Computed values

thermal ALD of Ir on Ir(111) from Ir(acac)3, then (CH3)2NNH2 (doses: 10 Pa for 2 s then 100 Pa for 10 s, with 5 s purges, acac: acetylacetonate) was studied in a mean-field microkinetic model on rev-vdW-DF2 (worse than guessing on published processes) (remark: this model missed its lab check; the model has no sink for the precursor's carbon, so any that stays limits growth; self-limited growth, with solid C favoured), where its net number of Ir atoms deposited per unit area per cycle at 300 °C equals 0.87 atoms/nm² and its net number of Ir atoms deposited per unit area per cycle at 400 °C equals 0.79 atoms/nm².